Computed values

HSE06-D3(BJ) on r²SCAN+rVV10 geometries predicts that a ZrSSe (S-Zr-Se from the bottom) on PtSe2 bilayer in AbC CbA stacking (sites labeled bottom to top, uppercase for anions and lowercase for cations, strained to the same lattice parameter) (remark: not checked against measurements; sensitive to the layer spacing, which this method didn't relax) has a total energy relative to the AbC AcB stacking of 114.05 meV per unit cell.
r²SCAN+rVV10 gives a PtSSe (Se-Pt-S from the bottom) on SnS2 bilayer in AbC CbA stacking (sites labeled bottom to top, uppercase for anions and lowercase for cations, strained to the same lattice parameter) (remark: not checked against measurements) a total energy relative to the AbC AcB stacking of 75.53 meV per unit cell, a vertical separation between the closest atomic planes of neighboring layers of 3.789 Å and a ΔV (top vacuum − bottom vacuum) of -768.4 mV.
r²SCAN+rVV10 gives a ZrSSe monolayer (S-Zr-Se from the bottom) on SnS2, the upper layer displaced by 5/6 of the long diagonal of the cell relative to AbC CbA stacking (bottom-up stacking notation with anions in capitals, lattice-matched by strain, the AbC AcB registry lies at 1/3) (remark: not checked against measurements) a total energy relative to the AbC AcB stacking of 35.43 meV per unit cell, a vertical separation between the closest atomic planes of neighboring layers of 3.386 Å and a ΔV (top vacuum − bottom vacuum) of -105.8 mV.
optB86b-vdW gives a bilayer of PtSSe (S-Pt-Se from the bottom) in AbC BaC stacking (site letters run upward through the stack, cations lowercase and anions uppercase) (remark: not checked against measurements; sensitive to the choice of valence shells) a total energy relative to the AbC AcB stacking of -11.41 meV per unit cell and a vertical separation between the closest atomic planes of neighboring layers of 2.778 Å.